{"compound": "I abstraction from adsorbed Al(N(CH₃)₂)3I, yielding Al(N(CH₃)₂)3* + I*, on the Al-terminated (110) surface of D023 ZrAl₃", "method": "r2SCAN+rVV10//rev-vdW-DF2", "remark": "the same calculation in rev-vdW-DF2 missed its lab check", "E_TS − E_IS, with the adsorbed reactant as initial state [eV]": 0.58}